First-principles data

Q: What does r²SCAN give for an O atom (bonded to 2 In and 1 Ga; 2.89 Å from the defect) at an O vacancy holding one H (charge +1; as H on metal; the missing O was bonded to 2 In and 1 Ga; nearest metals In at 2.0 Å, Ga at 2.0 Å, In at 2.1 Å, Ga at 3.0 Å and In at 3.5 Å) in amorphous InGaZnO4 of low density (5.24 g/cm³) (remark: such values missed their lab check; a learned potential made the glass)?
A: The nuclear quadrupole coupling constant C_Q of ¹⁷O is 4.95 MHz and the asymmetry ηQ of the quadrupole coupling tensor is 0.20.